compound, symmetry, case, method, remark, result
C3N4Nb5V2, No. 44, -, PET-OMAD-S (machine-learned potential), without LO-TO splitting, highest-frequency Γ mode without LO–TO splitting 697 1/cm
iron selenide, No. 129, -, revTPSS, doubtful, DOS near E_F (about ±0.2 eV) 0.763 states/eV per atom; mean Fermi velocity ⟨v_F⟩ 2.358 10⁵ m/s
hafnium tin vanadium telluride (HfSnVTe6), No. 156, -, PBE+D3(BJ), -, mean atomic volume 27.8 Å^3/atom
Mg3SSeTe, No. 156, at a pressure of 0.5 GPa, DFT (PBE), -, mean atomic volume 27.5 Å^3/atom